At the r²SCAN level, Ag_{Ca} in K2NiF4-type Ca2O4Si (site fraction 1/10) shows a lattice constant a of 3.561 Å, a lattice constant c of 11.69 Å, a mean distance from the doped site to its 9 nearest neighbours of 2.545 Å and a change in volume per atom of 0.125 %. According to r²SCAN, the (10-10) surface of hexagonal Cr2N (16.3-Å-thick slab) has a mean distance to the nearest neighbour of 1.892 Å, a distance between the film's outermost nuclei of 15.24 Å and a shortest distance between two atoms of 1.814 Å. At the optB86b-vdW level, the (10-10) surface of Cu3Al intermetallic [P6_3/mmc] (8.9-Å-thick slab) shows a computed band gap of 0.00 eV. At the r2SCAN+SOC level, a neutral Hf-on-Sc antisite in ScHfPt6 [P4/mmm] (32-atom cell) shows a density of states within about 0.4 eV of the Fermi level of 0.401 states/eV per atom. According to r²SCAN, neutral V_{Cd} in cadmium mercury telluride Cd2Hg5Te7 [I-4m2] (28 atoms/cell) has a mean outward shift of the defect site's first shell of neighbours of -0.236 Å and a largest shift of a host atom of 0.262 Å. At the vdW-DF3-opt1 level, Ag4CuAuN2Te8 [P-4] shows a formation energy of 0.36 eV per atom. At the r²SCAN level, a neutral Y-on-Mn antisite in BaYMnS4 [P21/m] (28-atom cell) shows a density of states within about 0.4 eV of the Fermi level of 0.112 states/eV per atom, a spin polarisation near the Fermi level of 97.65 %, a net spin moment of the cell of 12 μB and a largest spin moment on one atom of 3.566 μB. At the r²SCAN level, Mo_{Hf} in barium yttrium hafnium oxide Ba2YHfO6 [Fm-3m] (site fraction 1/4) shows a spin polarisation near the Fermi level of -29.81 % and a largest spin moment on one atom of 0.152 μB. According to r²SCAN, a neutral Zr-on-Sc antisite (3-fold site) in Sc8ZrN6 [R-3] (30-atom cell) has a density of states within about 0.4 eV of the Fermi level of 0.369 states/eV per atom. At the rev-vdW-DF2 level, a neutral Y-on-Pt antisite in Y2Pt2Bi [P4/mbm] (30-atom cell, from the pure elements) (remark: doubtful: it includes the strain energy of another functional's geometry) shows a formation energy of 2.67 eV. At the PBEsol level, Fe3Al4 intermetallic [C2/m] shows a mean distance from Al to its 6 nearest neighbours of 2.513 Å. According to PET-OMat-S (machine-learned potential), Y8Co3IrPd2 intermetallic [Pm] has a transverse speed of sound in a polycrystal of 2.006 km/s and an elastic Debye temperature of 238.2 K. At the HSE06 level, the (10-10) surface of MgYRh intermetallic [P-62m] (6.3-Å-thick slab) shows a density of states within about 0.2 eV of the Fermi level of 0.303 states/eV per atom. At the PBEsol+DMFT level, the (110) surface of Ti2TaZn intermetallic [P4/mmm] (6.8-Å-thick slab) shows a computed band gap of 0.00 eV. According to PBEsol, Au substituting for Pd in PdNi7 [Fm-3m] (1 in 4) has a lattice constant a of 7.073 Å, a mean distance from the doped site to its 12 nearest neighbours of 2.522 Å and a change in volume per atom of 0.683 %. At the PBEsol level, a 2D form of Se6Sn2Te shows an electron affinity of 5.04 eV.